DFT results

We ran r²SCAN+U shifted to the HSE06 gap on Ca2U2O7 in P-1 and found that its long-wavelength refractive index is 1.98, its clamped-ion dielectric permittivity ε(∞) is 3.91, its n at 589 nm is 2.02, its long-wavelength Δn is 0.145, its birefringence Δn at 589 nm is 0.145 and its Abbe value is 32.
When LiNi4Cd in F-43m, no. 216 is calculated with r2SCAN meta-GGA, the reflectance (λ = 450 nm) is 55 %, the reflectance (λ = 550 nm) is 61 %, the reflectance (λ = 633 nm) is 65 % and the reflectance (λ = 650 nm) is 65 %.